DFT results

MACE-MPA-0 (machine-learned potential) predicts that intermetallic Mg3Tl4Al2 (C2/m) has a maximum zone-centre vibrational frequency of the computational cell of 191.7 cm⁻¹.
SevenNet-l3i5 (machine-learned potential) predicts that Cs3AgAuI (cesium silver gold iodide) (C2/c) has a maximum zone-centre vibrational frequency of the computational cell of 67.42 cm⁻¹ and an excess enthalpy over a mechanical mixture of C2/c Cs3Au2I and C2/c Cs3Ag2I of -2.762 meV per atom.
PET-MAD-S 1.6 (machine-learned potential) predicts that SnSiC4N8 (P-43m) has a maximum zone-centre vibrational frequency of the computational cell of 2358 cm⁻¹.
MACE-MPA-0 (machine-learned potential) gives Pb4CdTeS4 (Immm) a maximum zone-centre vibrational frequency of the computational cell of 232.2 cm⁻¹.
PET-MAD-S 1.6 (machine-learned potential) gives SnAs4S7 (Cm) (remark: doubtful: it relaxed to a cell whose proportions differ from the given one's by over 8%) a maximum zone-centre vibrational frequency of the computational cell of 447.0 cm⁻¹.
PET-MAD-S 1.6 (machine-learned potential) predicts that Pd2PtF9 (palladium platinum fluoride) (P321) has a maximum zone-centre vibrational frequency of the computational cell of 529.5 cm⁻¹.
SevenNet-0 (machine-learned potential) gives intermetallic Ba2Ag3PdZn4 (C222) (remark: doubtful: it relaxed to a cell whose proportions differ from the given one's by over 8%) a maximum zone-centre vibrational frequency of the computational cell of 143.2 cm⁻¹.
EAM (force field) predicts that intermetallic TiAuCu2 (Fm-3m) has a maximum zone-centre vibrational frequency of the computational cell of 245.2 cm⁻¹.
HSE06 hybrid DFT predicts that Zr6N6TeS2 (P-31m) has a maximum zone-centre vibrational frequency of the computational cell of 677.6 cm⁻¹ and an excess enthalpy over a mechanical mixture of P-3m1 Zr2N2Te and P-3m1 Zr2N2S of 42.34 meV per atom.
MACE-MPA-0 (machine-learned potential) predicts that In2NbVO8 (indium niobium vanadium oxide) (I-4) has a maximum zone-centre vibrational frequency of the computational cell of 789.0 cm⁻¹.
PET-MAD-S 1.6+D3(BJ) (machine-learned potential) predicts that GeSSe (Pccm) (remark: doubtful: it relaxed to a cell whose proportions differ from the given one's by over 8%) has a maximum zone-centre vibrational frequency of the computational cell of 448.2 cm⁻¹.
MACE-MPA-0+D3(BJ) (machine-learned potential) predicts that Lu3Sb3TeO12 (P1) has a maximum zone-centre vibrational frequency of the computational cell of 672.5 cm⁻¹ and an excess enthalpy over a mechanical mixture of R-3 Sb6TeO12 and R-3 Lu6TeO12 of 30.85 meV per atom.
SevenNet-0 (machine-learned potential) gives Rb3RhCl2F4 (C2/m) a maximum zone-centre vibrational frequency of the computational cell of 407.9 cm⁻¹.
PET-MAD-S 1.6+D3(BJ) (machine-learned potential) gives Sc2In2Al3N7 (scandium indium aluminum nitride) (Cm) a maximum zone-centre vibrational frequency of the computational cell of 728.4 cm⁻¹.
PET-OMAD-S (machine-learned potential) predicts that intermetallic AgSn4 (Ccce) has a maximum zone-centre vibrational frequency of the computational cell of 147.1 cm⁻¹.
DFT (PBEsol) gives VH4O2ICl (Cm) (remark: not the ground state) a maximum zone-centre vibrational frequency of the computational cell of 3518 cm⁻¹ and a highest spin magnetic moment among all atomic sites of 2.602 μB.